First-principles data

| formula | space group | system | theory | remark | result | expt. |
|---|---|---|---|---|---|---|
| rhombohedral ordered Ga0.2Al0.8P0.8As0.2 | No. 160 | pressurized to 6 GPa | GGA-PBEsol | - | harmonic mean of the directional hole effective masses 0.338 m_e | - |
| tetragonal GeTiO4 | No. 113 | (001) in-plane biaxial strain of -0.8% | GGA-PBE | - | harmonic mean of the directional hole effective masses 1.681 m_e; ΔE vs. the undeformed cell 1.527 meV atom⁻¹; mean in-plane stress (negative in compression) -2.668 GPa | - |
| rhombohedral TiRuO3 | No. 161 | - | GGA-PBE | - | harmonic mean of the directional hole effective masses 0.827 m_e | - |
| β-tridymite silicon dioxide | - | - | DFT-LDA | doubtful | harmonic mean of the directional hole effective masses 1.449 m_e | - |
| SnSiC2 | P3m1 | - | GGA-PBEsol | - | harmonic mean of the directional hole effective masses 0.456 m_e | - |
| ordered MoS1.5Te0.5 | - | two-dimensional structure, under an in-plane biaxial strain of +1.5% | GGA-PBEsol | - | harmonic mean of the directional hole effective masses 4.994 m_e; ΔE vs. the undeformed cell 5.768 meV atom⁻¹; avg. in-plane σ2D (tension > 0) 2.178 N/m | - |
| monoclinic B3N2P | No. 8 | ε_[010] = -1.2%, uniaxial | GFN1-xTB (tight binding) | doubtful | harmonic mean of the directional hole effective masses 0.791 m_e | - |
| corundum-type In2O3 | R-3c | -1.5% biaxial strain in the (0001) plane | GGA-PBE | doubtful | harmonic mean of the directional hole effective masses 1.378 m_e | - |
| monoclinic LaPb2TaO6 | No. 12 | (001) biaxial strain, ε∥ = +2.4%, ε⊥ = 0 | GGA-PBEsol | - | harmonic mean of the directional hole effective masses 0.863 m_e; ΔE vs. the undeformed cell 13.09 meV atom⁻¹; mean in-plane stress (negative in compression) 5.795 GPa | - |
| chalcopyrite cadmium silicon phosphide | - | in the CdSiAs2 lattice | r²SCAN | - | harmonic mean of the directional hole effective masses 0.248 m_e | unstrained CdSiP2 (chalcopyrite, I-42d): hole mass = 0.7 m_e |
| CuPt-ordered In0.5Ga0.5P | No. 160 | +1.5% [0001] uniaxial strain, lateral dimensions fixed | WC | - | harmonic mean of the directional hole effective masses 0.141 m_e | - |
| orthorhombic KLaZr2O6 | No. 25 | - | DFT-LDA | doubtful | harmonic mean of the directional hole effective masses 1.999 m_e | - |